Within PBEsol on r2SCAN+rVV10 geometries, a free-standing (001) slab of polar orthorhombic (Pca21) HfO2 with 6 cation layers ([001] polar axis, 1×2 in-plane cell, 1 OH⁻ per 52 Å² cell bound to the positive side, each balanced by one H⁺ bound to the negative side) (remark: not checked against measurements; includes the effect of the field from its faces' net charge) is found to have an excess energy per surface area (mean of both faces, relative to the crystal and free H2O at 0 K) of 1.538 J/m² and an energy relative to the bulk monoclinic (P21/c) phase and free H2O at 0 K of 479.0 meV per cation.
Within one-shot HSE06 on r2SCAN+rVV10 orbitals and geometries, a free-standing (111) slab of polar orthorhombic (Pca21) Hf0.5Zr0.5O2 with 8 cation layers (polar axis: c, ordering: alternate Hf and Zr planes, adsorbates: none) (remark: not checked against measurements; includes the effect of the field from its faces' net charge) is found to have an excess energy per surface area (mean of both faces, relative to the crystal) of 1.374 J/m² and an energy relative to the bulk monoclinic (P21/c) phase of 309.4 meV per cation.
a free-standing (101) slab of polar orthorhombic (Pca21) ZrO2 with 8 cation layers ([001] polar axis, chlorine replacing oxygen 2 for 1, 1 O replaced per 37 Å² on each face, face polarity from the unrelaxed cut) was studied in LDA on r2SCAN+rVV10 geometries (remark: not checked against measurements; the film left that phase as it relaxed, and what it became depends on the search), where its excess energy per surface area (mean of both faces, relative to the crystal and free HCl and H2O at 0 K) equals 0.598 J/m², its energy relative to the bulk monoclinic (P21/c) phase and free HCl and H2O at 0 K equals 213.2 meV per cation, its energy change from the bare film (per O replaced by 2 Cl, taking up HCl and giving off H2O, negative if favorable) equals -3.297 eV and its vacuum level at the polarization's positive face minus that at its negative face equals 0.01 eV.